First-principles data

| Compound | Case | Theory | Remark | Result |
|---|---|---|---|---|
| adsorbate-free Mo(110) | N atom (bonded to 2 C and Si, and to Mo of the surface) of intact adsorbed SiMe3(NEt2), surface coverage 0.89 nm⁻² | r2SCAN ΔSCF on r2SCAN+rVV10 geometries | its lab check passed, but had no case like this | core-level N 1s binding energy (from the Fermi level, calibrated to one measured line) 399.34 eV |
| SiO2(101) (α-cristobalite, single SiOH: 4.9 nm⁻²) | N atom (in C8H22HfN3; bonded to 2 C and Hf; one of 2 alike) of the adsorbed product of the step O-Hf(NEt2)3* + NH3 → O-Hf(NH2)(NEt2)2* + HNEt2 (earlier: Hf(NEt2)4 binds at O-H and loses NEt2 as HNEt2), surface coverage 0.61 nm⁻² | PBEsol ΔSCF on r2SCAN+rVV10 geometries | its lab check passed, but had no case like this; the product may have lower forms | core-level N 1s binding energy (from the vacuum level of the adsorbate-free surface, calibrated to one measured line) 402.89 eV |
| (0001)-oriented β-Si3N4 with surface concentrations of 6.0 × 10¹⁴ NH2/cm² and 6.0 × 10¹⁴ NH/cm² | surface N atom (bonded to 2 Si, and to In of the adsorbate; 1.4 Å below the adsorbate-free surface's top heavy atom) beside the adsorbed product of the step N-H* + InMe3 → N-InMe2* + CH4, surface coverage 0.67 nm⁻² | PBEsol ΔSCF on r2SCAN+rVV10 geometries | its lab check passed, but had no case like this; the product may have lower forms | core-level N 1s binding energy (from the vacuum level of the adsorbate-free surface, calibrated to one measured line) 399.86 eV; core-level N 1s binding-energy shift (relative to the substrate's own line) -0.69 eV |
| bare AlN(10-10) | surface N atom (bonded to 3 Al, and to Hf of the adsorbate; level with the adsorbate-free surface's top heavy atom) beside the adsorbed product of the step Hf(NMe2)4 → Hf(NMe2)3* + NMe2*, coverage 1.08 per nm² | HSE06 ΔSCF on r2SCAN+rVV10 geometries | its lab check passed, but had no case like this; the product may have lower forms | core-level N 1s binding energy (from the vacuum level of the adsorbate-free surface, calibrated to one measured line) 400.95 eV; core-level N 1s binding-energy shift (relative to the substrate's own line) -0.17 eV |
| hydroxylated monoclinic HfO2(-111) surface (2.3 terminal OH/nm², 2.3 bridging OH/nm²) | N atom (bonded to 2 C and Si, and to Hf of the surface) of intact adsorbed SiMe3(NMe2), surface coverage 0.76 nm⁻² | HSE06 ΔSCF on r2SCAN+rVV10 geometries | its lab check passed, but had no case like this | core-level N 1s binding energy (from the vacuum level of the adsorbate-free surface, calibrated to one measured line) 404.21 eV |
| bare (100) face of TiN | surface N atom (bonded to 5 Ti, and to C of the adsorbate; 0.4 Å above the adsorbate-free surface's top heavy atom) beside intact adsorbed tBuCOOH, surface coverage 0.86 nm⁻² | PBEsol ΔSCF on r2SCAN+rVV10 geometries | its lab check passed, but had no case like this; at best metastable, as a reacted form is lower | core-level N 1s binding energy (from the Fermi level, calibrated to one measured line) 397.59 eV; core-level N 1s binding-energy shift (relative to the substrate's own line) 0.16 eV |
| adsorbate-free Ru(0001) | N atom (bonded to 2 H and N, and to Ru of the surface; one of 2 alike) of intact adsorbed N2H4, surface coverage 0.99 nm⁻² | PBEsol ΔSCF on r2SCAN+rVV10 geometries | - | core-level N 1s binding energy (from the Fermi level, calibrated to one measured line) 401.01 eV |
| Ir(111) slab with a p(2×2) array of O adatoms in threefold fcc positions (¼ monolayer) | N atom (bonded to 2 C and Ti; one of 2 alike) of intact adsorbed Ti(NMe2)4, surface coverage 0.98 nm⁻² | r2SCAN ΔSCF on r2SCAN+rVV10 geometries | its lab check passed, but had no case like this; partly dissociated, with a bond stretched by over 18% | core-level N 1s binding energy (from the Fermi level, calibrated to one measured line) 397.46 eV |
| bare GaN(10-10) | surface N atom (bonded to 3 Ga, and to Mo of the adsorbate; 0.1 Å above the adsorbate-free surface's top heavy atom) beside reacted MoO2Cl2 (split into ClMoO2 (on Ga and N) and Cl (on Ga)), coverage 1.01 per nm² | HSE06 ΔSCF on r2SCAN+rVV10 geometries | its lab check passed, but had no case like this; other products may be lower | core-level N 1s binding energy (from the vacuum level of the adsorbate-free surface, calibrated to one measured line) 402.57 eV; core-level N 1s binding-energy shift (relative to the substrate's own line) 0.78 eV |